DFT results

Within r2SCAN with semicore states, an O atom (bonded to 2 Ga and 1 Zn at 1.81 to 1.98 Å) in amorphous Ga-Zn oxide (Ga:Zn = 1:1) (defect-free, quenched sample 3) (remark: such values missed their lab check; a learned potential made the glass) is found to have a C_Q(¹⁷O) of 5.14 MHz.

cleavage of CHNH* into HCN* + H* on a D0₂₃ ZrAl3(110) slab terminated by Al was studied in optB88-vdW//rev-vdW-DF2 (remark: the same calculation in rev-vdW-DF2 missed its lab check), where its forward barrier E_a,fwd, referenced to the adsorbed reactant equals 1.25 eV.

An interstitial Pt atom (Pt(i)) in tetragonal zirconium silicate (ZrSiO4) [I41/amd] was studied in r2SCAN with HSE06 band edges (remark: a lower state may be missing; spin-orbit coupling matters here, and is left out; less sure for a partly filled d or f shell; a charge may not be stable; the carriers may be the host's own; the host's gap may be too narrow), where its (3-/2-) level relative to the valence band maximum equals 6.25 eV, its (3-/2-) level's depth below the conduction band minimum equals 0.20 eV, its (4-/3-) level relative to the valence band maximum equals 6.34 eV and its (4-/3-) level's depth below the conduction band minimum equals 0.10 eV.

the loss of one Si atom from adsorbed SiCH3 to the Pt(111) surface, leaving CH3* and Si* was studied in r2SCAN+rVV10//rev-vdW-DF2 (remark: the same calculation in rev-vdW-DF2 missed its lab check), where its forward barrier E_a,fwd, referenced to the adsorbed reactant equals 1.65 eV.

solid Co(C10H16)(C5Me5) (C10H16 has SMILES CC1=C(C)C(C)C(C)=C1C) (molecular crystal, space group Pbca, 8 formula units per primitive cell, hypothetical packing copied from the Rh analogue) was studied in rev-vdW-DF2, where its average cobalt–carbon bond length equals 2.037 Å, its shortest intermolecular H···H distance equals 2.13 Å, its smallest intermolecular C–H separation equals 2.75 Å and its shortest intermolecular C···C distance equals 3.63 Å.

A surface Ta atom (bonded to H and 10 Ta, and to C and N of the adsorbate; 0.1 Å above the adsorbate-free surface's top heavy atom) beside reacted SiMe2(NMe2)2 (split into C4H12NSi (on Ta), C2H5N (on Ta) and H (on Ta)) on bare Ta(110) (coverage 0.81 per nm²) was studied in r2SCAN on r2SCAN+rVV10 geometries (remark: other products may be lower), where its initial-state Bader charge of Ta (no core hole) equals 0.30 e and its Ta Bader charge (core-hole state, incl. hole charge) equals -0.41 e.

Ta migration by the vacancy mechanism in Ti3SiC2 [P63/mmc] (starting from Ta on Si's site and a vacancy of Si, whose lowest pair has Ta moved to Ti's site) was studied in PBEsol on r2SCAN geometries (remark: not checked against measurements; activation energies built on it missed their lab check), where its barrier to migration parallel to the (001) plane equals 1.10 eV and its E_saddle,max (solute hops) − E_min (solute–vacancy pair) equals 1.10 eV.

Within r2SCAN, an interstitial Ta atom (Ta(i)) in 4H-silicon carbide (4H phase, in the +3 charge state) is found to have a minimum tantalum–carbon separation r_min of 1.92 Å, a k_stretch(Ta–C) for the nearest C of 22.0 eV/Å², an interatomic distance r(Ta–C) to the 2nd through 3rd closest C atoms of 2.20 Å, a Ta–C stretching force constant for the 2nd to 3rd nearest C atoms of 10.7 eV/Å², a minimum tantalum–silicon separation r_min of 2.27 Å and a k_stretch(Ta–Si) for the nearest Si of 19.2 eV/Å².

Within HSE06, a substitutional Cd impurity at the Ga site paired with a substitutional Cd impurity at the Ga site (CdGa–CdGa) in wurtzite gallium nitride (μ_tot(q = 0) = 2 μB, μ_tot(q = -1) = 1 μB) is found to have a ΔQ in the one-dimensional configuration coordinate diagram (0/-1) of 1.11 amu^½ Å and a largest single-atom relaxation between charge states 0 and -1 of 0.05 Å.

Within rev-vdW-DF2 on r2SCAN+rVV10 geometries, the reaction Ti-O + NH3 → Ti-NH2 + H-O of one molecule with one Ti-O bond in amorphous TiSi2O6 (at one 1.79 Å bond picked as typical, with the attacked Ti bonded to 4 O, and the leaving O to 1 Si and 1 Ti at an angle of 129° to the bond) (remark: barely checked against measurements; a learned potential made the glass; probably about 0.2 eV too low, to judge by coupled cluster on molecules; the search is unsure in glasses with a metal; the attacked bond doesn't fully break) is found to have a barrier height ΔE‡ relative to the infinitely separated molecule and glass of 1.16 eV.

Within r2SCAN+rVV10, the reaction AlMe2(OiPr) → AlMe(OiPr)* + Me* (dissociative adsorption) on bare surface of amorphous InGaZnO4 (A_cell = 1.16 nm²) (remark: one patch of a glass that a learned potential made; charges from the smooth valence density) is found to have a q_Bader of the atoms that came from the gas, at the transition state of 0.37 e and a summed Bader charge of the atoms from the gas phase in the adsorbed-product state of 0.42 e.

Within ωB97X-D3(BJ), the gas-phase ligand exchange Mo(CH2CHCH2)4 + SiH2Cl2 → Mo(CH2CHCH2)3Cl + SiH2ClCH2CHCH2 is found to have an interatomic distance R(Mo-Cl) of the newly created bond in the first product of 2.39 Å, a Mayer bond order of the first product's new molybdenum–chlorine bond of 0.99, a Hirshfeld partial charge on the Mo atom of the first product of 0.54 e, a d(Si–C) of the new bond in the second product of 1.87 Å, a MBO of the newly formed Si–C bond in product 2 of 1.05 and a partial atomic charge of silicon in the second product (Hirshfeld method) of 0.34 e.